When the (10-14) surface of SnGaSr (P6_3/mmc) (terminated by Ga over Sn) is calculated with r2SCAN, the E_vac − EF is 3.69 eV.
We ran r2SCAN on the (0001) surface of SnZnCa (P6_3/mmc) (terminated by ZnSn over Ca) and found that its E_vac − EF is 4.75 eV.
We ran r2SCAN on the (10-10) surface of Y3Mg3IrPdCu (P-6) (ending in MgCu over Y) and found that its E_vac − EF is 3.35 eV.
We ran r2SCAN on the (211) surface of Ta3TiN4 (Pm-3m) (terminated by N (out of Ta2N2) over TiTaN2) and found that its E_vac − EF is 4.33 eV.
When the (10-12) surface of Y5Ge3C (P6_3/mcm) (terminated by half a layer of C over Ge) is calculated with r2SCAN, the E_vac − EF is 3.33 eV.
We ran r2SCAN on the (010) surface of Zn4AuPt2 (Cmmm) (terminated by half a layer of AuZn2 over Pt) and found that its E_vac − EF is 4.58 eV.
We ran r2SCAN on the (110) surface of L21 InAu2U (terminated by InAu2U over InAu2U) and found that its E_vac − EF is 3.70 eV.
We ran r2SCAN on the (0001) surface of Al3Cu2IrHf3 (P-62m) (terminated by Hf3Ir over Cu2Al3) and found that its E_vac − EF is 4.52 eV.
When the (001) surface of Sn2PtPdBa (P4/nmm) (terminated by Sn over 2 Pd) is calculated with r2SCAN, the E_vac − EF is 4.49 eV.
We ran r2SCAN on the (001) surface of GaCr2V3 (P4/mmm) (terminated by Ga over V) and found that its E_vac − EF is 4.02 eV.
When the (101) surface of Fe2ErSi2 (I4/mmm) (terminated by Fe over Si) is calculated with r2SCAN, the E_vac − EF is 4.44 eV.
We ran r2SCAN on the (0001) surface of Au5Ba (P6/mmm) (terminated by half a layer of Au over BaAu2) and found that its E_vac − EF is 4.00 eV.